compound; symmetry; functional; span between the two doping limits [eV]
Ag₂CdSiTe₄; I4̄, tetragonal; derived from HSE06, and from the study of doping limits (r2SCAN+rVV10, against HSE06's band edges); 0.52
wurtsalt N₂ZnZr; P3m1, trigonal; derived from HSE06, and from the study of doping limits (r2SCAN, against HSE06's band edges); 1.06
chalcopyrite copper aluminium disulphide; I4̄2d, tetragonal; derived from HSE06, and from the study of doping limits (r2SCAN, against HSE06's band edges); 1.97
CdZn4Te4S; I-4; derived from HSE06, and from the study of doping limits (r2SCAN+rVV10, against HSE06's band edges); 2.27